Simulation summary

LaY₂Sc₂ (space group P4/mbm) by r²SCAN -> average volume per atom 31.1 Å³ per atom